DFT results

NiAl (No. 221), freestanding (110) thin film (t = 3.04 nm), 15-layer slab by r2SCAN => relaxed interlayer distance between layers 1 and 2 from the top 2.016 Å, relaxed interlayer distance between layers 2 and 3 from the top 2.014 Å, relaxed interlayer distance between layers 3 and 4 from the top 2.030 Å
bare TiN(100), bis(tert-butylimido)bis(dimethylamido)molybdenum adsorbed on a full inhibitor layer of bis(dimethylamino)dimethylsilane (bound by SiMe2(NMe2)2 → SiC4H12N* + C2H6N*; 1.1 per nm²), less one molecule per cell,, 1.78 nm² cell by optB88-vdW//r²SCAN+rVV10 (remark: not checked against measurements) => non-dissociative adsorption energy (negative if bound) -3.39 eV